Computed values

Compound; Symmetry; Functional; Remark; Mixing energy relative to GaBiS2 and GaSbS2 in the R-3m structure [meV/atom]
BiGa4Sb3S8; R-3m, rhombohedral; DFT (LDA); doubtful: it includes the strain energy of another functional's geometry; 0.845